Crystal; Space group; System; Functional; Remark; Result; measured
AlB2-type hafnium diboride; P6/mmm, no. 191; -; LDA+SOC; -; DOS within ~0.2 eV of E_F 0.102 states/eV per atom; -
NiAs-type CrSb; P63/mmc; -; WC; -; "DOS within ~0.2 eV of E_F 0.565 states/eV per atom; avg. Fermi velocity v_F 4.618 10⁵ m/s; electron spin polarization in an energy window around E_F 24.40 %; maximum local spin moment 2.630 μ_B"; ordered moment = 2.7 μB (B8_1 (NiAs type), for Cr, given as 2S, below Neel point, neutron diffraction)
monoclinic Ta3NiSi4; Pm, no. 6; -4.5% equibiaxial strain in (001); DFT (PBE); doubtful: the average over energy may be far from the value at the Fermi level itself, and can even change the other way; DOS within ~0.2 eV of E_F 0.368 states/eV per atom; -
TaPtS4; P2/m; -; optB88-vdW; -; DOS within ~0.2 eV of E_F 0.567 states/eV per atom; -
trigonal HfNb2CN2; P3m1, no. 156; shear strain of +4.5% between the [1-100] and [0001] directions; DFT (PBE); -; DOS within ~0.2 eV of E_F 0.404 states/eV per atom; -
hexagonal InSn2N; P63/mmc, no. 194; -; DFT (r2SCAN); doubtful; DOS within ~0.2 eV of E_F 0.346 states/eV per atom; -
cubic TiNbCo4; F-43m, no. 216; +1.2% equibiaxial strain in (111); DFT (LDA); -; "DOS within ~0.2 eV of E_F 1.563 states/eV per atom; maximum local spin moment 0.000 μ_B"; -
monoclinic HfTi2NbN4; P2/m, no. 10; at 16 GPa; LAK; -; DOS within ~0.2 eV of E_F 0.375 states/eV per atom; -
trigonal Nb2N (diniobium nitride); P-3m1, no. 164; -; r²SCAN+rVV10; -; "DOS within ~0.2 eV of E_F 0.366 states/eV per atom; avg. Fermi velocity v_F 6.541 10⁵ m/s"; -
trigonal TaReS2Te2; P3m1, no. 156; -0.75% equibiaxial strain in (0001); DFT (LDA); -; DOS within ~0.2 eV of E_F 0.881 states/eV per atom; -
trigonal WMoN2; P-3m1, no. 164; -1.5% axial strain in the [1-100] direction; DFT (PBE); -; "DOS within ~0.2 eV of E_F 0.434 states/eV per atom; avg. Fermi velocity v_F 7.435 10⁵ m/s"; -
monoclinic Hf2Nb3C2N3; C2/m, no. 12; shear strain of +4.5% between the [010] and [100] directions; rSCAN; -; DOS within ~0.2 eV of E_F 0.350 states/eV per atom; -
orthorhombic Zr3TiN4; Pmmm, no. 47; +1.6% equibiaxial strain in (010); DFT (PBEsol); -; DOS within ~0.2 eV of E_F 0.382 states/eV per atom; -
tetragonal SrZn2Ge2; I4/mmm, no. 139; -1% axial strain in the [100] direction; DFT (PBE); -; DOS within ~0.2 eV of E_F 0.242 states/eV per atom; -
trigonal TaSi3C4; P3m1, no. 156; -1.6% axial strain in the [0001] direction; DFT (r2SCAN); -; DOS within ~0.2 eV of E_F 0.273 states/eV per atom; -
SnSeTe; P3m1; on the lattice of ZrSeTe; r²SCAN+rVV10; -; "DOS within ~0.2 eV of E_F 0.393 states/eV per atom; avg. Fermi velocity v_F 6.072 10⁵ m/s"; -